PBEsol gives the (11-20) face of trigonal CdSnSb2 (cadmium tin antimonide) (P3m1, #156) (9.2 Å thick film) a calculated direct band gap of 0.396 eV. PBE gives the (11-20) rhombohedral BAlP2 surface (R3m, #160) (3.5 Å thick film) a calculated direct band gap of 1.626 eV. LDA gives the (11-20) surface of Hg2AsI (R3m) (8.9 Å film) a calculated direct band gap of 1.155 eV. HSE06@PBE predicts that the (11-20) face of trigonal K2NaCl3 (potassium sodium chloride) (P-3m1, #164) (4.3 Å thick film) has a calculated direct band gap of 5.785 eV. HSE06@PBE gives the (100) face of orthorhombic Ga2AlAs3 (gallium aluminum arsenide) (Imm2, #44) (8.1 Å thick film) a calculated direct band gap of 1.968 eV. HSE06@PBE gives the (001) monoclinic ordered Sn0.5Ge0.5O2 surface (P21/c, #14) (7.6 Å thick film) a calculated direct band gap of 2.592 eV. HSE06@PBE predicts that the (110) surface of beta-Mg2P2O7 (C2/m) (15.0 Å film) has a calculated direct band gap of 6.872 eV. optB88-vdW predicts that monoclinic ordered Sr0.25Ca0.75O (C2/m, #12) has a calculated direct band gap of 3.800 eV.